NbC [#225], interstitial Ti (Ti_i) diffusion
functional: PBEsol on r2SCAN geometries
remark: not checked against measurements; the ideal crystal is unstable in this method
migration energy for three-dimensional diffusion: 0.64 eV
formation energy of the highest transition state for Ti migration, referenced to bulk Ti: 8.26 eV

alpha-CaF2, interstitial vanadium diffusion, path: the lowest for long-range travel, charge +2
functional: DFT-PBEsol
remark: depends on the cell's size; not checked against measurements
E_mig: 2.34 eV
migration volume (positive if pressure raises the barrier): 12.8 Å3

diffusion of the O self-interstitial along the (011) twin boundary in monoclinic HfO2, charge state -2
functional: DFT-HSE06
remark: the same calculation in r2SCAN missed its lab check; no finite-size charge correction; the two grains differ in potential
barrier height for diffusive migration along [100]: 1.10 eV
in-plane hopping barrier perpendicular to [100]: 1.10 eV
minimum migration barrier over directions, relative to the bulk value: 0.86 eV

MoSi2 [#139], vacancy-assisted Sc migration, substitutional on the Mo site, paired with V_Mo
functional: RPBE on r2SCAN geometries
remark: not checked against measurements; an upper bound; activation energies built on it missed their lab check
activation energy for migration within the (001) plane: 5.78 eV
upper bound on the migration barrier for three-dimensional diffusion: 8.24 eV
peak energy of the highest impurity–vacancy exchange step, measured from the most strongly bound impurity–vacancy pair: 2.95 eV

anatase (TiO2), interstitial Cu (Cu_i) diffusion, path: the lowest for long-range travel, charge +1
functional: DFT-r2SCAN
remark: not checked against measurements
E_mig: 0.58 eV
migration volume (positive if pressure raises the barrier): 1.5 Å3
rate of change of the diffusion barrier with equibiaxial tensile strain in the (001) plane: -12 meV/%
lowest (signed) strain coefficient of the migration energy among orientations, under uniaxial tension along [100]: -71 meV/%
maximum strain derivative of the migration barrier over orientations, uniaxial stress along [100] (tensile strain positive): 61 meV/%

alpha-quartz GeO2 [P3121], S migration by the vacancy mechanism, path: the lowest for long-range travel along one line, on O's site, paired with a vacancy of O, charge +2
functional: DFT-PBEsol
remark: not checked against measurements
E_mig: 2.73 eV

in-plane migration of the substitutional Zn plus Ru-site vacancy pair along the Σ3 (112)[1-10] symmetric tilt boundary of RuAl with the CsCl structure
functional: DFT-r2SCAN
remark: not checked against measurements; a path might leave an antisite behind
barrier height for diffusive migration along [11-1]: 3.15 eV
minimum migration barrier over directions, relative to the bulk value: 0.14 eV
migration barrier in the easiest direction minus the bulk's, plus the segregation energy: -0.51 eV

Ta2C [#164], vacancy-assisted Mg migration, substitutional on the Ta site, paired with V_Ta
functional: PBEsol on r2SCAN geometries
remark: not checked against measurements; activation energies built on it missed their lab check
activation energy for migration within the (001) plane: 3.77 eV
upper bound on the migration barrier for three-dimensional diffusion: 6.31 eV
peak energy of the highest impurity–vacancy exchange step, measured from the most strongly bound impurity–vacancy pair: 2.70 eV

Nb2N [#162], interstitial Mn (Mn_i) diffusion
functional: DFT-r2SCAN
remark: not checked against measurements
activation energy for migration within the (001) plane: 0.88 eV
upper bound on the migration barrier for three-dimensional diffusion: 1.30 eV
formation energy of the highest transition state for Mn migration, referenced to bulk Mn: 5.70 eV
ΔE (true interstitial − most stable form, on a host atom's site): 0.17 eV
direct interstitial hopping barrier (no intermediate substitutional configuration): 0.71 eV

diffusion of the interstitial Cl along the Σ7 (21-30) twin boundary in WC-type TaN
functional: RPBE
remark: not checked against measurements
barrier height for diffusive migration along [0001]: 2.57 eV

NbN [#187], vacancy-assisted Sc migration, substitutional on the Nb site, paired with V_Nb
functional: PBEsol on r2SCAN geometries
remark: not checked against measurements; activation energies built on it missed their lab check
activation energy for migration within the (001) plane: 3.14 eV
upper bound on the migration barrier for three-dimensional diffusion: 3.50 eV
peak energy of the highest impurity–vacancy exchange step, measured from the most strongly bound impurity–vacancy pair: 1.84 eV

Pd2Si [#189], vacancy-assisted Ge migration, substitutional on the Pd site, paired with V_Pd
functional: DFT-r2SCAN
remark: not checked against measurements; activation energies built on it missed their lab check
activation energy for migration within the (001) plane: 1.16 eV
upper bound on the migration barrier for three-dimensional diffusion: 1.98 eV
peak energy of the highest impurity–vacancy exchange step, measured from the most strongly bound impurity–vacancy pair: 1.06 eV

in-plane migration of the substitutional Ti plus Al-site vacancy pair along the Σ3 (112)[1-10] symmetric tilt boundary of IrAl with the CsCl structure
functional: DFT-PBEsol
remark: not checked against measurements
barrier height for diffusive migration along [1-10]: 2.82 eV
barrier height for diffusive migration along [11-1]: 3.74 eV
minimum migration barrier over directions, relative to the bulk value: -0.77 eV
migration barrier in the easiest direction minus the bulk's, plus the segregation energy: -0.75 eV

NbAl3 [#139], vacancy-assisted Pd migration, substitutional on the Al site, paired with V_Al
functional: optB86b-vdW on r2SCAN geometries
remark: not checked against measurements; activation energies built on it missed their lab check
activation energy for migration within the (001) plane: 1.87 eV
upper bound on the migration barrier for three-dimensional diffusion: 1.90 eV
peak energy of the highest impurity–vacancy exchange step, measured from the most strongly bound impurity–vacancy pair: 1.87 eV

HfB2 [#191], vacancy-assisted K migration, substitutional on the Hf site, paired with V_Hf
functional: optB86b-vdW on r2SCAN geometries
remark: not checked against measurements; activation energies built on it missed their lab check
activation energy for migration within the (001) plane: 5.34 eV
upper bound on the migration barrier for three-dimensional diffusion: 8.68 eV
peak energy of the highest impurity–vacancy exchange step, measured from the most strongly bound impurity–vacancy pair: 2.02 eV

W2C [#162], vacancy-assisted Sn migration, substitutional on the W site, paired with V_W
functional: optB86b-vdW on r2SCAN geometries
remark: not checked against measurements; activation energies built on it missed their lab check
activation energy for migration within the (001) plane: 3.75 eV
upper bound on the migration barrier for three-dimensional diffusion: 3.99 eV
peak energy of the highest impurity–vacancy exchange step, measured from the most strongly bound impurity–vacancy pair: 3.75 eV

Ta2N [#162], interstitial W (W_i) diffusion
functional: optB86b-vdW on r2SCAN geometries
remark: not checked against measurements
activation energy for migration within the (001) plane: 1.98 eV
migration energy for three-dimensional diffusion: 2.26 eV

Ti2AlN [#194], interstitial Be (Be_i) diffusion
functional: optB86b-vdW on r2SCAN geometries
remark: not checked against measurements
activation energy for migration within the (001) plane: 0.86 eV
upper bound on the migration barrier for three-dimensional diffusion: 4.41 eV
formation energy of the highest transition state for Be migration, referenced to bulk Be: 1.95 eV

CoSi2 [Fm-3m], Sc migration by the vacancy mechanism, starting from Sc on Co's site and a vacancy of Co, whose lowest pair has Sc moved to Si's site
functional: optB86b-vdW on r2SCAN geometries
remark: not checked against measurements; activation energies built on it missed their lab check
migration energy for three-dimensional diffusion: 2.20 eV
peak energy of the highest impurity–vacancy exchange step, measured from the most strongly bound impurity–vacancy pair: 2.20 eV

diffusion of the interstitial B along the coincidence interface of tetragonal WSi2(110) with Ti-terminated TiN(111), 4:9 supercell match, relative rotation 0.2°, with the strain (1.2% and 0.4%) applied to TiN
functional: RPBE
remark: the same calculation in r2SCAN missed its lab check; an idealized interface
barrier height for diffusive migration along [-111]: 2.32 eV
in-plane hopping barrier perpendicular to [-111]: 2.32 eV
minimum migration barrier over directions, relative to the bulk value: 0.93 eV
migration barrier in the easiest direction minus the bulk's, plus the segregation energy: -1.18 eV

Nb4N3 [#139], interstitial Ge (Ge_i) diffusion
functional: optB86b-vdW on r2SCAN geometries
remark: not checked against measurements; a lower path may be missing
activation energy for migration within the (001) plane: 4.00 eV
upper bound on the migration barrier for three-dimensional diffusion: 6.06 eV
formation energy of the highest transition state for Ge migration, referenced to bulk Ge: 7.40 eV

MoP [#187], vacancy-assisted Ag migration, substitutional on the Mo site, paired with V_Mo
functional: DFT-r2SCAN
remark: not checked against measurements; a structure wasn't relaxed in its final electronic state; activation energies built on it missed their lab check
activation energy for migration within the (001) plane: 3.89 eV
upper bound on the migration barrier for three-dimensional diffusion: 5.41 eV
peak energy of the highest impurity–vacancy exchange step, measured from the most strongly bound impurity–vacancy pair: 0.60 eV

Ta2AlC [P63/mmc], Hf migration by the vacancy mechanism, starting from Hf on Al's site and a vacancy of Al, whose lowest pair has Hf moved to Ta's site
functional: optB86b-vdW on r2SCAN geometries
remark: not checked against measurements; activation energies built on it missed their lab check
activation energy for migration within the (001) plane: 1.29 eV
peak energy of the highest impurity–vacancy exchange step, measured from the most strongly bound impurity–vacancy pair: 1.29 eV

GaAs, interstitial K (K_i) diffusion, path: the lowest for long-range travel, charge +1
functional: DFT-r2SCAN
E_mig: 1.34 eV

MoC [#187], interstitial Sn (Sn_i) diffusion
functional: RPBE on r2SCAN geometries
remark: not checked against measurements
activation energy for migration within the (001) plane: 3.00 eV
upper bound on the migration barrier for three-dimensional diffusion: 4.16 eV
formation energy of the highest transition state for Sn migration, referenced to bulk Sn: 14.28 eV

in-plane migration of the F interstitial along the Σ3 (112)[1-10] symmetric tilt boundary of CsCl-structure NiAl
functional: RPBE
remark: not checked against measurements
barrier height for diffusive migration along [1-10]: 0.75 eV
barrier height for diffusive migration along [11-1]: 0.90 eV
minimum migration barrier over directions, relative to the bulk value: 0.44 eV
migration barrier in the easiest direction minus the bulk's, plus the segregation energy: -0.36 eV

TaB2 [#191], interstitial Ga (Ga_i) diffusion
functional: PBEsol on r2SCAN geometries
remark: not checked against measurements
activation energy for migration within the (001) plane: 2.79 eV
upper bound on the migration barrier for three-dimensional diffusion: 3.98 eV
formation energy of the highest transition state for Ga migration, referenced to bulk Ga: 11.40 eV
ΔE (true interstitial − most stable form, on a host atom's site): 3.74 eV
direct interstitial hopping barrier (no intermediate substitutional configuration): 0.32 eV

diffusion of the Ni vacancy along the coincidence interface of Pnma NiSi(010) with Ta-terminated WC-type TaN(0001), 5:19 supercell match, relative rotation 7.4°, with the strain (3.5% and -3%) applied to TaN
functional: RPBE
remark: the same calculation in r2SCAN missed its lab check; an idealized interface
barrier height for diffusive migration along [100]: 1.38 eV
barrier height for diffusive migration along [00-1]: 1.38 eV
minimum migration barrier over directions, relative to the bulk value: -0.44 eV
migration barrier in the easiest direction minus the bulk's, plus the segregation energy: -1.39 eV

sinoite (Si2N2O), interstitial Pd (Pd_i) diffusion, path: the lowest for long-range travel along one line, charge +1
functional: DFT-PBEsol
remark: not checked against measurements
E_mig: 0.37 eV

diffusion of the pair of substitutional Si and a vacancy on Ti sites along the Σ13 (510)[001] symmetric tilt grain boundary in rock-salt TiN
functional: RPBE
remark: not checked against measurements
barrier height for diffusive migration along [1-50]: 3.67 eV

PtAl2 [Fm-3m], Zr migration by the vacancy mechanism, on Al's site, paired with a vacancy of Al
functional: DFT-r2SCAN
remark: not checked against measurements; activation energies built on it missed their lab check
migration energy for three-dimensional diffusion: 1.04 eV
peak energy of the highest impurity–vacancy exchange step, measured from the most strongly bound impurity–vacancy pair: 0.65 eV

Ag [#225], vacancy-assisted Be migration, substitutional on the Ag site, paired with V_Ag
functional: RPBE on r2SCAN geometries
remark: not checked against measurements
migration energy for three-dimensional diffusion: 0.28 eV
peak energy of the highest impurity–vacancy exchange step, measured from the most strongly bound impurity–vacancy pair: 0.28 eV
solute–vacancy binding enthalpy at 0 K (positive when the pair is bound): 0.05 eV